Simulation summary

Mg₂AgIn [Fm-3m] by r2SCAN => density 5.61 g/cm³, energy above competing phases 38 meV/atom, cohesive energy 2.31 eV/atom, states at Fermi level 0.30 per eV per atom